Simulation summary

Formula & System & Method & Remark & Result \\
\hline
(0001) surface of rhenium carrying 1.0 F per nm² on the terrace & etch step *ReO3 + *F → ReO3F(g) (the Re is an adatom, and takes F from the terrace), A = 1.05 nm² per surface cell & r2SCAN+rVV10 & not checked against measurements & energy change of reaction through to fully separated products 3.41 eV \\
OH-terminated amorphous SiO$_{2}$ (4.1 OH nm⁻²) & reaction [C4H7O2]* + HfCl4 → Cl* + [C4H7O2]HfCl3 at a full inhibitor layer of butanoic acid (bound by nPrCOOH + OH* → C4H7O2* + H2O; 3.4 per nm²), less one molecule per cell,, slab cell with a surface area of 1.45 nm² & r2SCAN+rVV10 & not checked against measurements; one patch of a glass that a learned potential made; the slab has a lower form & E(adsorbed products) − E(separated reactants) -0.32 eV \\